Task: estimate the hybrid DFT (HSE06) result for Ti$_{3}$Ru$_{3}$BP$_{2}$ [No. 189].
Answer: theoretical bandgap 0.00 eV

Task: estimate the PET-MAD-S 1.6 (machine-learned potential) result for Ge$_{3}$C [No. 186].
Answer: bulk modulus 95 GPa

Task: estimate the DFT-PBEsol result for Mg2CdZnO4 [P-42m].
Answer: bulk modulus 122 GPa

Q: What does DFT-PBEsol give for CrB-type TaB (-0.8% isotropic strain within the (001) plane)?
A: The lowest zone-centre optic mode frequency (negative when imaginary) is 175.6 cm-1.

Task: estimate the SevenNet-0 (machine-learned potential) result for zirconium ruthenium cobalt silicide (ZrRuCoSi$_{2}$) [No. 119].
Answer: bulk modulus 179 GPa

Q: What does DFT (r2SCAN) give for In$_{5}$GaP$_{5}$As [No. 156] (-2% isotropic strain within the (11-20) plane)?
A: The strain energy is 8.793 meV per atom and the average in-plane normal stress (+ tensile, − compressive) is -2.819 GPa.

Task: estimate the DFT-PBEsol result for Si5Se7 [C2/m].
Answer: density of states N(E) averaged over approximately E$_{F}$ ± 0.4 eV 0.298 states/eV per atom, Voigt–Reuss–Hill shear modulus 23.73 GPa, VRH Young's modulus 58.08 GPa, Hill-averaged Poisson ratio 0.224, polycrystalline longitudinal elastic wave velocity v$_{l}$ 3.775 km s⁻¹ and polycrystalline transverse sound velocity 2.253 km s⁻¹

Q: What does hybrid DFT (HSE06) give for B$_{7}$NP$_{6}$ [No. 119] ([001] axis strained uniaxially by -3.6%)?
A: The V/N is 10.4 Å^3/atom.